Simulation summary

We ran r2SCAN+D3(BJ) on Ti5Zn4Ga [P4/mmm] and found that its DOS within ~0.4 eV of EF is 0.886 states/eV per atom.
We ran BEEF-vdW on a (10-11)-oriented slab of aluminum (around 11 angstroms thick, outermost aluminum swapped out for copper) and found that its WF is 4.5 eV.